We ran B1WC on KAsF4 (C2, No. 5) and found that its calculated bandgap is 6.2 eV. We ran optB88-vdW on Hf(V) in VNbO4 (Pmma, No. 51) (1 out of 4) (remark: doubtful: it includes the strain energy of another functional's geometry) and found that its ΔE_sub is -2.4 eV.